SiO2-on-silicon system with (001) substrate orientation, O vacancy (charge 0; 1.4 Å into the amorphous SiO2 from the interface; nearest its centre are Si at 1.3 Å, Si at 1.4 Å and O at 2.4 Å) in a stack | PBEsol on HSE06 geometries (remark: atoms' shifts narrowly missed their lab check; one small model of the interface) | initial-state O 1s binding-energy shift caused by the defect (one atom 3.2 Å from the defect's centre) 0.03 eV | initial-state Si 2p binding-energy shift caused by the defect (one atom 3.4 Å from the defect's centre) -0.09 eV | initial-state O 1s binding-energy shift caused by the defect (one atom 3.5 Å from the defect's centre, the lower in value of 2 sorts there) -0.01 eV | initial-state O 1s binding-energy shift caused by the defect (one atom 3.5 Å from the defect's centre, the higher in value of 2 sorts there) 0.05 eV | initial-state Si 2p binding-energy shift caused by the defect (one atom 3.6 Å from the defect's centre) -0.05 eV | initial-state O 1s binding-energy shift caused by the defect (one atom 3.7 Å from the defect's centre) -0.07 eV
SiO2 (amorphous, 4.1 surface OH per nm²), C atom (in C16H41HfN4; bonded to 3 H and C; C-C 1.53 Å; one of 7 alike) of reacted Hf(NEt2)4 (turned into C16H41HfN4 (with H from the slab, on O)), adsorbed at an areal density of 0.34/nm² | r2SCAN ΔSCF on r2SCAN+rVV10 geometries (remark: its lab check passed, but had no case like this; one small patch, and a learned potential made the glass; the surface is metastable, as it has a lower form; other products may be lower) | core-level C 1s binding energy (from the vacuum level of the adsorbate-free surface, calibrated to one measured line) 290.24 eV
wurtzite Al0.75Sc0.25N co-doped with Zn on 8.33% of cation sites and O on 8.33% of anion sites, σ = 0, Al32Sc12Zn4N44O4 SQS (one configuration), homogeneous P reversal, wurtzite → h-BN-like → inverted wurtzite | r2SCAN+rVV10 (remark: not checked against measurements) | switching barrier 134.4 meV per formula unit | energy of the reversed state relative to the start, with the dopants left in place 24.8 meV per formula unit
an isolated pair of neutral Sr and Bi atoms, lowest electronic state found, positive if the Bi end is positive | scalar-relativistic r2SCAN | dipole moment (0.35 Å apart) -3.29 D | dipole moment (0.4 Å apart) -2.61 D | dipole moment (0.45 Å apart) -0.52 D | dipole moment (0.5 Å apart) -1.76 D | dipole moment (0.6 Å apart) -4.01 D | dipole moment (0.7 Å apart) -4.68 D